First-principles data

According to r2SCAN molecular dynamics, the recoil ejection of Cu from the surface of initially clean Cu(111) surface with O at a coverage of 1.5 × 10¹⁴ cm⁻² (0 K, 0.66 nm² cell, one trajectory: Cu kicked outward along the normal with 6.243 eV, 9 Cu-Cu and 1 Cu-O bonds to the surface, 1.09 Å below the topmost atom) has a kinetic energy of the Cu along the normal (at 13.57 fs) of 5.51 eV, a kinetic energy of the Cu along the normal (at 24.73 fs) of 4.95 eV, a kinetic energy of the Cu along the normal (at 38.92 fs) of 4.22 eV, a kinetic energy of the Cu along the normal (at 54.69 fs) of 3.27 eV, a kinetic energy of the Cu along the normal (at 69.46 fs) of 2.48 eV and a kinetic energy of the Cu along the normal (at 90.45 fs) of 1.63 eV.